Calculated properties

According to optB88-vdW//r²SCAN+rVV10, the reaction aniline → NHPh* + H* (by N-H scission, opening one of the surface's Si-O bonds) on (101)-oriented α-cristobalite SiO₂ capped with 4.9 OCH₃ per nm² of surface (1.63 nm² cell) (remark: r2SCAN+rVV10 missed its lab check on barriers) has an E_a from the adsorbed state of 2.14 eV and an energy of the transition state with respect to the separated reactants of 1.41 eV. According to rev-vdW-DF2//r²SCAN+rVV10, the reaction Ga(CH3)3(g) → Ga(CH3)2* + CH3* (dissociative adsorption; Ga(CH3)2 goes to the Si rest atom and CH3 to the Si adatom) at an adatom and the nearest rest atom (bare Si and bare Si) on clean Si(111)-2×2 with adatoms (1.54 nm² cell) (remark: r2SCAN+rVV10 missed its lab check on barriers) has an E_a (from the adsorbed state) of 0.19 eV, a barrier height measured from the separated reactants of -0.79 eV and an E_a (reverse) of 1.54 eV.